First-principles data

Compound  System  Theory  Remark  ¹⁷O quadrupolar coupling constant C_Q [MHz]
amorphous InGaZnO4 of low density (5.53 g/cm³)  O atom (bonded to 1 In, 2 Ga and 1 Zn at 1.91 to 2.23 Å), defect-free, quenched sample 6  r2SCAN with semicore states  such values missed their lab check; a learned potential made the glass  2.70